## NaScPd6O8 in Pm-3
PBEsol results
remark: doubtful
Sc-site bond length averaged over the 8 nearest neighbours: 2.298 Å